{"compound": "MgZrPt2Sb2", "space_group": "I-42d", "method": "r2SCAN shifted to the HSE06 gap", "n(0)": 4.21, "clamped-ion dielectric permittivity ε(∞)": 17.7, "real refractive index (589 nm)": 4.88, "long-wavelength Δn": 0.056, "birefringence at 589 nm": 0.022, "direct-transition absorption onset at α = 1 × 10⁴ cm⁻¹ [eV]": 0.73}